Relaxed structures from a DFT study of these cases:
- a Ge vacancy with added 3 H near the interface of pseudomorphic Si0.5Ge0.5 on Si(001)
- a Ge vacancy near the interface of pseudomorphic Si0.5Ge0.5 on Si(001)

They can include metastable forms and reference structures, such as a clean host or a free molecule. Learned potentials proposed many of the starting structures, and made any amorphous part.

A periodic cell (Ge59H3Si180, net moment 1 μB), relaxed in r2SCAN:
242
Lattice="12.174 0 0 0 12.174 0 0 0 33.1968" pbc="T T T"
Ge 7.904 0.594 0.701
Si 11.585 1.817 0.685
Si 3.039 3.02 0.74
Si 6.668 4.262 0.681
Ge 10.34 5.469 0.677
Ge 1.828 6.669 0.724
Si 5.46 7.962 0.697
Ge 9.113 9.16 0.71
Ge 0.621 10.31 0.708
Si 4.263 11.57 0.734
Ge 0.018 0.019 2.119
Si 3.645 1.204 2.119
Ge 7.243 2.45 2.116
Ge 10.988 3.626 2.107
Si 2.406 4.814 2.118
Ge 6.065 6.105 2.059
Ge 9.777 7.314 2.135
Si 1.219 8.495 2.127
Si 4.886 9.759 2.102
Si 8.475 10.959 2.131
Si 1.855 0.61 3.52
Si 5.436 1.789 3.522
Ge 9.118 3.039 3.526
Si 0.618 4.256 3.525
Ge 4.22 5.474 3.504
Ge 7.889 6.723 3.527
Si 11.627 7.876 3.52
Ge 3.046 9.147 3.509
Si 6.676 10.359 3.512
Ge 10.311 11.554 3.511
Ge 1.214 2.425 4.944
Ge 4.851 3.616 4.944
Si 0.013 6.062 4.891
Si 3.631 7.305 4.899
Si 7.273 8.555 4.893
Ge 10.983 9.697 4.905
Si 2.457 10.998 4.907
Si 6.073 12.167 4.899
Ge 9.714 1.208 4.992
Ge 8.485 4.87 4.966
Si 7.839 0.613 6.327
Ge 10.382 5.475 6.346
Ge 1.832 6.657 6.313
Ge 5.455 7.906 6.281
Ge 9.11 9.08 6.311
Ge 0.635 10.408 6.333
Si 4.261 11.59 6.274
Si 11.566 1.81 6.372
Si 3.026 3.053 6.365
Si 6.673 4.218 6.352
Ge 3.657 1.209 7.733
Si 7.252 2.413 7.715
Si 10.979 3.622 7.72
Si 2.449 4.847 7.748
Ge 6.055 6.055 7.736
Ge 1.189 8.515 7.741
Ge 4.84 9.773 7.7
Ge 8.532 10.972 7.707
Si 0 0.03 7.775
Si 9.708 7.277 7.752
Si 1.825 0.604 9.14
Si 5.474 1.864 9.144
Ge 9.119 3.016 9.073
Si 4.232 5.44 9.149
Si 7.888 6.707 9.094
Ge 6.688 10.368 9.147
Si 10.366 11.524 9.112
Ge 0.615 4.227 9.154
Ge 11.514 7.888 9.186
Ge 3.025 9.143 9.178
Ge 9.721 1.152 10.508
Si 1.275 2.396 10.542
Si 4.82 3.639 10.536
Ge 8.472 4.889 10.475
Si 10.91 9.749 10.549
Si 2.4 10.991 10.532
Ge 6.102 0.064 10.572
Si 0.02 6.055 10.57
Ge 3.647 7.255 10.582
Ge 7.302 8.499 10.56
Ge 11.619 1.702 11.881
Ge 6.656 4.231 11.944
Ge 10.287 5.569 11.894
Ge 0.588 10.348 11.933
Ge 4.212 11.601 11.946
Si 7.934 0.629 11.995
Si 3.039 3.037 11.955
Si 1.807 6.624 11.97
Si 5.48 7.883 11.964
Si 9.111 9.207 11.952
H 11.151 2.873 12.727
H 10.447 4.399 12.861
Si 3.655 1.257 13.349
Ge 1.218 8.475 13.338
Ge 4.885 9.728 13.335
Si 7.364 2.446 13.357
Si 2.409 4.831 13.362
Ge 6.047 6.08 13.408
Ge 9.672 7.379 13.362
Si 8.555 11 13.351
Si 12.17 12.135 13.384
H 11.601 3.853 14.219
Ge 1.835 0.623 14.743
Ge 5.502 1.841 14.761
Si 9.086 3.071 14.801
Si 4.2 5.447 14.787
Si 7.9 6.673 14.785
Ge 11.54 7.946 14.8
Ge 3.064 9.077 14.788
Ge 6.735 10.384 14.762
Si 10.36 11.561 14.751
Si 0.686 4.286 14.868
Ge 9.75 1.233 16.146
Si 6.1 0.015 16.185
Ge 1.262 2.453 16.234
Si 4.882 3.675 16.17
Si 8.531 4.878 16.158
Ge 0.028 6.101 16.229
Si 3.659 7.253 16.193
Ge 7.318 8.502 16.189
Si 10.949 9.79 16.183
Ge 2.451 10.954 16.196
Si 6.704 4.282 17.534
Si 7.907 0.607 17.558
Si 11.569 1.834 17.582
Si 3.115 3.052 17.591
Si 10.329 5.467 17.565
Si 1.864 6.718 17.603
Si 5.462 7.896 17.564
Si 9.16 9.145 17.567
Si 0.589 10.359 17.568
Si 4.301 11.576 17.568
Si 0.001 0.008 18.933
Si 3.686 1.217 18.939
Si 7.311 2.448 18.902
Si 10.952 3.655 18.932
Si 2.459 4.873 18.939
Si 6.094 6.087 18.926
Si 9.751 7.308 18.919
Si 1.224 8.543 18.935
Si 4.877 9.736 18.919
Si 8.525 10.96 18.925
Si 1.839 0.615 20.282
Si 5.504 1.833 20.292
Si 9.128 3.045 20.285
Si 0.617 4.263 20.282
Si 4.277 5.483 20.3
Si 7.922 6.703 20.28
Si 11.574 7.91 20.287
Si 3.051 9.149 20.29
Si 6.703 10.341 20.284
Si 10.349 11.57 20.289
Si 6.101 -0.001 21.644
Si 9.74 1.22 21.648
Si 1.224 2.438 21.643
Si 8.527 4.875 21.643
Si 0.011 6.087 21.647
Si 3.659 7.315 21.646
Si 7.312 8.521 21.649
Si 10.96 9.739 21.643
Si 4.883 3.655 21.654
Si 2.443 10.969 21.651
Si 7.921 0.606 23.011
Si 11.57 1.829 23.003
Si 3.05 3.046 23.004
Si 6.706 4.266 23.011
Si 10.355 5.479 23.003
Si 1.834 6.7 23.006
Si 5.485 7.917 23.008
Si 9.137 9.13 23.008
Si 0.612 10.352 23.003
Si 4.271 11.573 23.006
Si 0.001 0.003 24.365
Si 3.658 1.222 24.366
Si 7.312 2.435 24.367
Si 10.962 3.654 24.365
Si 2.441 4.872 24.365
Si 6.092 6.09 24.369
Si 9.745 7.303 24.366
Si 1.22 8.525 24.364
Si 4.875 9.744 24.364
Si 8.528 10.954 24.37
Si 1.829 0.613 25.722
Si 5.483 1.828 25.724
Si 9.137 3.042 25.727
Si 0.613 4.266 25.724
Si 4.265 5.478 25.726
Si 7.919 6.695 25.728
Si 11.569 7.916 25.727
Si 3.047 9.133 25.721
Si 6.699 10.347 25.726
Si 10.351 11.566 25.729
Si 6.088 0 27.083
Si 9.742 1.217 27.09
Si 1.221 2.44 27.084
Si 4.874 3.651 27.086
Si 8.525 4.866 27.088
Si 0.002 6.09 27.088
Si 3.651 7.305 27.08
Si 7.306 8.52 27.086
Si 10.957 9.74 27.09
Si 2.437 10.96 27.079
Si 7.91 0.608 28.445
Si 11.572 1.827 28.446
Si 3.047 3.046 28.444
Si 6.698 4.255 28.449
Si 10.349 5.477 28.448
Si 1.828 6.7 28.447
Si 5.476 7.906 28.439
Si 9.128 9.132 28.449
Si 0.614 10.353 28.441
Si 4.26 11.566 28.44
Si 0.011 0.003 29.805
Si 3.65 1.216 29.803
Si 7.299 2.427 29.812
Si 10.96 3.65 29.808
Si 2.44 4.873 29.805
Si 6.08 6.08 29.804
Si 9.73 7.301 29.805
Si 1.218 8.53 29.803
Si 4.867 9.733 29.792
Si 8.518 10.96 29.808
Si 1.836 0.604 31.176
Si 5.464 1.825 31.172
Si 9.13 3.035 31.164
Si 0.619 4.253 31.163
Si 4.259 5.477 31.177
Si 7.898 6.694 31.165
Si 11.56 7.917 31.152
Si 3.048 9.132 31.163
Si 6.683 10.347 31.158
Si 10.354 11.572 31.155
Si 9.763 1.219 32.526
Si 1.233 2.432 32.539
Si 4.843 3.644 32.544
Si 8.483 4.852 32.511
Si 0.003 6.088 32.493
Si 3.665 7.316 32.527
Si 7.275 8.521 32.519
Si 10.952 9.744 32.503
Si 2.469 10.955 32.535
Si 6.053 12.162 32.521

A periodic cell (Ge59H3Si180, charge -1), relaxed in r2SCAN:
242
Lattice="12.174 0 0 0 12.174 0 0 0 33.1968" pbc="T T T"
Ge 7.909 0.603 0.7
Si 11.589 1.825 0.684
Si 3.045 3.031 0.737
Si 6.674 4.271 0.678
Ge 10.345 5.477 0.677
Ge 1.833 6.677 0.723
Si 5.466 7.97 0.695
Ge 9.118 9.167 0.708
Ge 0.627 10.318 0.708
Si 4.268 11.579 0.732
Ge 0.024 0.028 2.119
Si 3.654 1.216 2.115
Ge 7.252 2.461 2.116
Ge 10.996 3.634 2.109
Si 2.414 4.824 2.119
Ge 6.074 6.114 2.058
Ge 9.784 7.322 2.137
Si 1.227 8.504 2.129
Si 4.893 9.769 2.1
Si 8.484 10.967 2.129
Si 1.865 0.624 3.516
Si 5.445 1.8 3.521
Ge 9.127 3.05 3.53
Si 0.626 4.266 3.527
Ge 4.229 5.484 3.504
Ge 7.897 6.73 3.53
Si 11.636 7.885 3.522
Ge 3.057 9.156 3.51
Si 6.686 10.366 3.509
Ge 10.318 11.561 3.513
Si 6.088 0.003 4.895
Ge 1.224 2.434 4.946
Ge 4.862 3.628 4.945
Si 0.022 6.072 4.895
Si 3.646 7.314 4.903
Si 7.282 8.564 4.894
Ge 10.992 9.705 4.909
Si 2.468 11.013 4.901
Ge 9.726 1.217 4.994
Ge 8.499 4.881 4.973
Si 7.85 0.624 6.329
Ge 1.844 6.671 6.313
Ge 5.472 7.908 6.292
Ge 9.118 9.083 6.315
Ge 0.65 10.424 6.328
Si 4.276 11.598 6.267
Si 11.576 1.825 6.375
Si 3.037 3.067 6.365
Si 6.683 4.229 6.356
Ge 10.396 5.484 6.357
Ge 3.675 1.217 7.723
Si 7.272 2.428 7.718
Si 10.993 3.63 7.733
Si 2.455 4.86 7.749
Ge 1.194 8.531 7.738
Ge 4.851 9.784 7.7
Ge 8.543 10.98 7.705
Si 0.008 0.041 7.775
Ge 6.088 6.061 7.757
Si 9.72 7.288 7.766
Si 1.843 0.617 9.128
Si 5.489 1.875 9.138
Ge 9.123 3.048 9.088
Si 4.244 5.452 9.143
Si 7.929 6.679 9.133
Ge 6.701 10.369 9.147
Si 10.372 11.533 9.115
Ge 0.622 4.269 9.165
Ge 11.535 7.89 9.191
Ge 3.031 9.155 9.175
Ge 9.731 1.167 10.5
Si 1.291 2.41 10.518
Si 4.846 3.654 10.531
Si 10.912 9.754 10.545
Si 2.399 11.005 10.529
Ge 6.112 0.071 10.566
Ge 8.614 4.916 10.564
Si 12.121 6.06 10.605
Ge 3.653 7.267 10.578
Ge 7.323 8.498 10.558
Ge 11.622 1.776 11.863
Si 3.052 3.056 11.939
Ge 6.7 4.247 11.918
Si 1.792 6.643 11.935
Ge 0.575 10.388 11.935
Ge 4.215 11.612 11.94
Si 7.943 0.632 11.994
Si 5.494 7.888 11.956
Si 9.132 9.174 11.963
Ge 10.471 5.228 12.129
H 11.151 3.14 12.432
Si 3.634 1.266 13.34
Si 2.46 4.873 13.339
Ge 9.725 7.272 13.281
Ge 1.21 8.49 13.323
Ge 4.887 9.733 13.325
Si 8.557 10.987 13.336
Si 12.139 0.021 13.377
Si 7.302 2.434 13.353
Ge 6.083 6.086 13.398
H 10.145 3.428 14.023
H 11.761 3.901 14.023
Ge 1.817 0.632 14.733
Si 10.343 11.573 14.746
Ge 5.464 1.835 14.758
Si 8.99 3.038 14.848
Si 0.747 4.308 14.825
Si 4.236 5.468 14.771
Si 7.942 6.685 14.756
Ge 11.517 7.951 14.767
Ge 3.058 9.084 14.772
Ge 6.734 10.389 14.753
Si 6.081 0.012 16.18
Ge 9.706 1.208 16.177
Ge 1.248 2.467 16.216
Si 4.864 3.681 16.163
Si 8.491 4.893 16.174
Ge 0.017 6.102 16.189
Si 3.657 7.26 16.18
Ge 7.32 8.498 16.167
Si 10.944 9.791 16.163
Ge 2.438 10.959 16.181
Si 6.679 4.287 17.54
Si 10.325 5.464 17.544
Si 5.459 7.902 17.549
Si 7.878 0.594 17.573
Si 11.553 1.842 17.566
Si 3.097 3.057 17.584
Si 1.85 6.716 17.578
Si 9.154 9.15 17.552
Si 0.578 10.363 17.553
Si 4.284 11.577 17.561
Si 12.167 0.015 18.918
Si 3.675 1.222 18.931
Si 7.294 2.45 18.903
Si 10.943 3.66 18.923
Si 2.447 4.88 18.929
Si 6.078 6.095 18.923
Si 9.748 7.309 18.9
Si 1.215 8.543 18.917
Si 4.868 9.737 18.91
Si 8.511 10.952 18.926
Si 1.828 0.62 20.272
Si 5.49 1.836 20.291
Si 9.118 3.049 20.276
Si 0.607 4.268 20.273
Si 4.263 5.489 20.294
Si 7.917 6.706 20.267
Si 11.567 7.914 20.273
Si 3.04 9.149 20.277
Si 6.69 10.339 20.283
Si 10.341 11.575 20.278
Si 6.092 0.001 21.64
Si 9.732 1.225 21.639
Si 1.216 2.443 21.635
Si 4.872 3.661 21.649
Si 8.519 4.88 21.634
Si 0.002 6.093 21.638
Si 3.649 7.32 21.641
Si 7.304 8.52 21.643
Si 10.954 9.744 21.632
Si 2.434 10.971 21.64
Si 7.914 0.61 23.003
Si 11.563 1.834 22.995
Si 3.04 3.052 22.999
Si 6.699 4.271 23.003
Si 10.347 5.484 22.995
Si 1.825 6.705 23
Si 5.477 7.919 23.002
Si 9.131 9.135 22.999
Si 0.605 10.356 22.995
Si 4.262 11.576 22.999
Si 12.17 0.008 24.357
Si 3.651 1.227 24.359
Si 7.306 2.441 24.36
Si 10.956 3.66 24.358
Si 2.434 4.878 24.36
Si 6.086 6.094 24.364
Si 9.74 7.309 24.359
Si 1.214 8.531 24.358
Si 4.87 9.748 24.358
Si 8.523 10.959 24.363
Si 1.824 0.618 25.716
Si 5.479 1.834 25.718
Si 9.132 3.048 25.721
Si 0.607 4.272 25.719
Si 4.26 5.482 25.721
Si 7.915 6.701 25.722
Si 11.564 7.922 25.722
Si 3.042 9.138 25.716
Si 6.695 10.352 25.72
Si 10.348 11.571 25.723
Si 6.086 0.006 27.077
Si 9.74 1.223 27.085
Si 1.218 2.446 27.078
Si 4.872 3.657 27.081
Si 8.523 4.872 27.082
Si -0.001 6.096 27.084
Si 3.649 7.311 27.076
Si 7.304 8.526 27.081
Si 10.955 9.747 27.085
Si 2.435 10.966 27.074
Si 7.909 0.614 28.44
Si 11.57 1.834 28.441
Si 3.045 3.052 28.44
Si 6.697 4.262 28.444
Si 10.348 5.483 28.443
Si 1.827 6.706 28.443
Si 5.475 7.913 28.434
Si 9.126 9.138 28.444
Si 0.613 10.359 28.437
Si 4.259 11.572 28.436
Si 0.012 0.01 29.802
Si 3.651 1.223 29.799
Si 7.3 2.434 29.808
Si 10.961 3.657 29.805
Si 2.44 4.88 29.801
Si 6.081 6.088 29.799
Si 9.731 7.309 29.802
Si 1.22 8.537 29.8
Si 4.868 9.741 29.789
Si 8.519 10.967 29.805
Si 11.562 7.924 31.149
Si 1.837 0.612 31.174
Si 5.466 1.833 31.169
Si 9.132 3.043 31.161
Si 0.621 4.261 31.16
Si 4.261 5.486 31.173
Si 7.9 6.701 31.162
Si 3.05 9.139 31.16
Si 6.685 10.354 31.155
Si 10.356 11.579 31.153
Si 9.767 1.227 32.523
Si 1.237 2.441 32.537
Si 4.848 3.653 32.54
Si 8.488 4.86 32.509
Si 0.007 6.097 32.492
Si 3.669 7.324 32.526
Si 7.28 8.529 32.516
Si 10.957 9.752 32.501
Si 2.473 10.963 32.533
Si 6.058 12.17 32.518

A periodic cell (Ge59H3Si180, charge +1), relaxed in HSE06:
242
Lattice="12.174 0 0 0 12.174 0 0 0 33.1968" pbc="T T T"
Ge 7.91 0.587 0.685
Si 11.592 1.809 0.671
Si 3.043 3.012 0.729
Si 6.672 4.257 0.662
Ge 10.344 5.463 0.66
Ge 1.833 6.661 0.709
Si 5.464 7.961 0.679
Ge 9.117 9.155 0.694
Ge 0.63 10.301 0.695
Si 4.269 11.566 0.721
Ge 6.073 6.102 2.038
Ge 0.028 0.01 2.106
Si 3.652 1.196 2.106
Ge 7.249 2.444 2.099
Ge 10.997 3.619 2.092
Si 2.412 4.807 2.103
Ge 9.788 7.31 2.121
Si 1.231 8.486 2.117
Si 4.896 9.756 2.087
Si 8.481 10.951 2.119
Si 1.866 0.6 3.51
Si 5.446 1.778 3.505
Ge 9.127 3.031 3.512
Si 0.628 4.246 3.512
Ge 4.229 5.467 3.485
Ge 7.897 6.717 3.511
Si 11.64 7.867 3.507
Ge 3.062 9.141 3.498
Si 6.686 10.349 3.499
Ge 10.319 11.545 3.5
Ge 1.227 2.415 4.933
Ge 4.862 3.609 4.923
Si 0.028 6.054 4.875
Si 3.654 7.297 4.888
Si 7.283 8.546 4.883
Ge 10.995 9.684 4.896
Si 2.471 10.988 4.9
Si 6.084 12.156 4.881
Ge 9.723 1.199 4.982
Ge 8.494 4.863 4.953
Si 7.845 0.599 6.312
Si 3.045 3.042 6.347
Si 6.682 4.206 6.337
Ge 10.397 5.463 6.331
Ge 1.85 6.65 6.294
Ge 5.476 7.895 6.285
Ge 9.12 9.066 6.306
Ge 0.642 10.404 6.327
Si 4.278 11.581 6.259
Si 11.579 1.796 6.361
Ge 3.676 1.2 7.717
Si 7.249 2.397 7.692
Si 10.998 3.612 7.703
Si 2.485 4.844 7.719
Ge 6.08 6.031 7.745
Ge 1.217 8.504 7.732
Ge 4.853 9.767 7.695
Ge 8.543 10.961 7.699
Si 0.011 0.024 7.776
Si 9.725 7.255 7.754
Ge 9.13 2.974 9.032
Si 1.845 0.602 9.123
Si 5.486 1.854 9.138
Ge 0.654 4.213 9.112
Si 4.246 5.435 9.147
Si 7.922 6.69 9.115
Ge 6.703 10.359 9.146
Si 10.374 11.509 9.106
Ge 11.519 7.9 9.183
Ge 3.036 9.151 9.181
Ge 9.715 1.133 10.504
Si 1.312 2.399 10.518
Si 4.83 3.631 10.526
Ge 8.479 4.798 10.494
Si 0.119 6.045 10.546
Si 2.402 11.005 10.531
Ge 6.107 0.053 10.574
Ge 3.673 7.263 10.573
Ge 7.315 8.481 10.568
Si 10.921 9.747 10.564
Ge 11.603 1.821 11.826
Ge 10.321 5.661 11.769
Ge 0.569 10.435 11.942
Si 7.937 0.595 12.005
Si 3.051 3.058 11.957
Ge 6.643 4.201 11.973
Si 1.848 6.671 11.989
Si 5.493 7.884 11.975
Si 9.134 9.152 11.955
Ge 4.209 11.61 11.953
H 11.136 3.179 12.409
Ge 1.217 8.537 13.338
Ge 4.886 9.734 13.342
Si 12.121 0.075 13.393
Si 3.627 1.265 13.354
Si 7.29 2.387 13.385
Si 2.478 4.875 13.367
Ge 6.069 6.081 13.417
Ge 9.715 7.309 13.442
Si 8.561 10.957 13.368
H 10.068 3.541 13.965
H 11.738 4.055 13.97
Ge 1.808 0.648 14.748
Ge 5.445 1.827 14.789
Si 8.973 3.074 14.841
Si 0.73 4.358 14.822
Si 4.235 5.468 14.81
Si 7.89 6.658 14.824
Ge 11.577 7.975 14.833
Ge 3.064 9.096 14.803
Ge 6.727 10.386 14.779
Si 10.341 11.588 14.759
Si 6.075 0.012 16.208
Ge 9.709 1.238 16.174
Ge 1.218 2.49 16.211
Si 4.861 3.68 16.193
Si 8.476 4.88 16.227
Ge 0.031 6.109 16.248
Si 3.654 7.265 16.209
Ge 7.313 8.51 16.207
Si 10.939 9.82 16.196
Ge 2.431 10.973 16.204
Si 7.877 0.616 17.58
Si 11.544 1.855 17.584
Si 3.075 3.073 17.591
Si 6.661 4.285 17.582
Si 10.317 5.471 17.576
Si 1.862 6.728 17.625
Si 5.45 7.906 17.582
Si 9.155 9.16 17.58
Si 0.577 10.374 17.583
Si 4.278 11.584 17.586
Si 12.161 0.028 18.936
Si 3.66 1.235 18.941
Si 7.287 2.452 18.932
Si 10.937 3.666 18.949
Si 9.745 7.318 18.927
Si 1.214 8.555 18.947
Si 4.861 9.745 18.934
Si 8.51 10.971 18.937
Si 2.446 4.883 18.959
Si 6.071 6.1 18.953
Si 1.823 0.627 20.289
Si 5.476 1.841 20.305
Si 9.112 3.053 20.298
Si 0.603 4.272 20.295
Si 4.259 5.492 20.322
Si 7.913 6.713 20.288
Si 11.565 7.918 20.296
Si 3.038 9.157 20.303
Si 6.689 10.351 20.294
Si 10.337 11.584 20.294
Si 10.949 9.75 21.646
Si 6.083 0.007 21.652
Si 9.728 1.229 21.657
Si 1.212 2.446 21.652
Si 4.869 3.662 21.669
Si 8.515 4.885 21.651
Si -0.001 6.096 21.656
Si 3.644 7.324 21.66
Si 7.301 8.53 21.654
Si 2.43 10.979 21.657
Si 7.907 0.613 23.013
Si 11.559 1.835 23.009
Si 3.037 3.052 23.014
Si 6.697 4.272 23.017
Si 10.344 5.486 23.009
Si 1.821 6.707 23.015
Si 5.475 7.923 23.013
Si 9.128 9.138 23.01
Si 0.601 10.359 23.007
Si 4.258 11.578 23.012
Si 12.167 0.008 24.367
Si 3.648 1.227 24.37
Si 7.304 2.441 24.37
Si 10.953 3.66 24.368
Si 2.431 4.878 24.37
Si 6.084 6.096 24.372
Si 9.737 7.311 24.368
Si 1.209 8.533 24.368
Si 4.866 9.749 24.367
Si 8.518 10.961 24.37
Si 1.822 0.616 25.722
Si 5.477 1.832 25.724
Si 9.131 3.045 25.727
Si 0.605 4.269 25.726
Si 4.258 5.481 25.726
Si 7.913 6.699 25.727
Si 11.561 7.92 25.728
Si 3.039 9.136 25.721
Si 6.692 10.35 25.725
Si 10.343 11.57 25.727
Si 6.084 0.003 27.079
Si 9.738 1.22 27.088
Si 1.216 2.442 27.081
Si 4.87 3.654 27.083
Si 8.52 4.869 27.085
Si 12.17 6.093 27.086
Si 3.646 7.307 27.077
Si 7.301 8.523 27.083
Si 10.951 9.744 27.086
Si 2.432 10.962 27.076
Si 7.907 0.608 28.439
Si 11.569 1.827 28.44
Si 3.044 3.046 28.439
Si 6.696 4.255 28.443
Si 10.346 5.477 28.442
Si 1.825 6.7 28.441
Si 5.473 7.906 28.433
Si 9.124 9.133 28.443
Si 0.611 10.353 28.435
Si 4.258 11.566 28.434
Si 0.013 0.003 29.797
Si 3.65 1.216 29.794
Si 7.298 2.426 29.804
Si 10.96 3.649 29.8
Si 2.439 4.873 29.797
Si 6.078 6.08 29.795
Si 9.728 7.301 29.796
Si 1.218 8.531 29.794
Si 4.867 9.733 29.782
Si 8.518 10.96 29.8
Si 11.561 7.914 31.139
Si 6.683 10.345 31.145
Si 10.357 11.569 31.143
Si 1.838 0.601 31.166
Si 5.465 1.823 31.162
Si 9.132 3.031 31.152
Si 0.621 4.249 31.152
Si 4.26 5.474 31.166
Si 7.898 6.691 31.152
Si 3.05 9.13 31.151
Si 9.77 1.215 32.512
Si 1.238 2.429 32.526
Si 4.843 3.64 32.531
Si 8.484 4.848 32.495
Si 0.006 6.086 32.477
Si 3.669 7.314 32.513
Si 7.278 8.518 32.503
Si 10.957 9.741 32.488
Si 2.476 10.952 32.522
Si 6.056 12.158 32.507
